DFT results

## tetragonal Sr$_2$MnO$_3$F [P4/nmm], K$_{\mathrm{Sr}}$ defect (next to 5 F and 4 O), doped with 12.5% potassium
PBEsol+DMFT results
remark: not the ground state
largest local d moment surviving at long times in the paramagnet: 3.849 μB
largest instantaneous d-shell moment m$_{inst}$: 3.936 μB